ωB97M-V//ωB97X-D3(BJ) gives the product complex for the gas-phase ligand-exchange reaction Al(C₂H₅)F₂ + Zn(C₂H₅)₂ → Al(C₂H₅)₂F + Zn(C₂H₅)F (S = 0) (remark: not checked against measurements) an enthalpy minus the summed enthalpies of the isolated reactants, all at 298 K of -96.8 kJ/mol. ωB97M-V//ωB97X-D3(BJ) predicts that the product complex of the gas-phase abstraction Ti(CH3CH(CH3)O)4 + OH → Ti(CH3CH(CH3)O)3(CH3C(CH3)O) + H2O (spin doublet) (remark: not checked against measurements) has an enthalpy minus the summed enthalpies of the isolated reactants, all at 298 K of -141.1 kJ/mol.